Computed values

formation of the SeO<sub>2</sub>⁺/Br⁻ ion pair in electron collisions with free SeO<sub>2</sub>Br molecules by r²SCAN-D4//ωB97X-D3(BJ) (remark: not checked against measurements) => thermodynamic threshold (T = 0 K) 8.70 eV
electron-impact fragmentation of AlCl₂(NCO) gas into the positive ion AlCl₂⁺ and the negative ion NCO⁻ by ωB97M-V//ωB97X-D3(BJ) (remark: not checked against measurements) => thermodynamic threshold (T = 0 K) 9.46 eV
gas-phase dissociative ionization e⁻ + AsHMe → AsH⁺ + CH3 + 2 e⁻ by PBE0-D3(BJ)//ωB97X-D3(BJ) (remark: not checked against measurements) => thermodynamic threshold (T = 0 K) 12.14 eV
gas-phase ZrCl(NH<sub>2</sub>)<sub>2</sub>⁺ production via e⁻ + ZrCl(NH<sub>2</sub>)<sub>3</sub> → ZrCl(NH<sub>2</sub>)<sub>2</sub>⁺ + NH<sub>2</sub> + 2e⁻ by ωB97M-V//ωB97X-D3(BJ) (remark: not checked against measurements) => thermodynamic threshold (T = 0 K) 10.69 eV
gas-phase ion-pair formation e⁻ + SiH2Et → SiH2⁻ + C2H5⁺ + e⁻ by PBE0-D3(BJ)//ωB97X-D3(BJ) (remark: not checked against measurements) => thermodynamic threshold (T = 0 K) 9.65 eV
the gas-phase dissociative electron attachment e⁻ + HSO2 → SO2 + H⁻ by r²SCAN-D4//ωB97X-D3(BJ) (remark: not checked against measurements) => thermodynamic threshold (T = 0 K) 0.33 eV
ionizing electron collision that splits a free MoH molecule to give H + Mo⁺ + 2e by ωB97M-V//ωB97X-D3(BJ) (remark: not checked against measurements) => thermodynamic threshold (T = 0 K) 9.28 eV
gas-phase dissociative electron attachment e⁻ + Ti(NMe2)(OH)3 → Ti(NMe2)(OH)2⁻ + OH by ωB97M-V//ωB97X-D3(BJ) (remark: not checked against measurements; a ground state's spin is unsure) => thermodynamic threshold (T = 0 K) 4.39 eV
the gas-phase dissociative ionization e⁻ + CF3OH → CF2OH + F⁺ + 2 e⁻, parent molecule: trifluoromethanol by B2GP-PLYP-D3(BJ)//ωB97X-D3(BJ) (remark: this method's mean absolute error is over its lab check's limit) => thermodynamic threshold (T = 0 K) 22.71 eV
reaction MoO<sub>2</sub>Cl<sub>2</sub>(AsH<sub>3</sub>)(g) + e⁻ → MoO<sub>2</sub>Cl(AsH<sub>3</sub>)(g) + Cl⁻(g) by ωB97M-V//ωB97X-D3(BJ) (remark: not checked against measurements) => thermodynamic threshold (T = 0 K) -0.33 eV
reaction TiCl<sub>4</sub>(AsH<sub>3</sub>)(g) + e⁻ → TiCl<sub>3</sub>(AsH<sub>3</sub>)(g) + Cl⁻(g) by B2GP-PLYP-D3(BJ)//ωB97X-D3(BJ) (remark: not checked against measurements) => thermodynamic threshold (T = 0 K) 0.01 eV
the gas-phase dissociative electron attachment e⁻ + B(OH) → B + OH⁻ by ωB97M-V//ωB97X-D3(BJ) (remark: not checked against measurements) => thermodynamic threshold (T = 0 K) 5.14 eV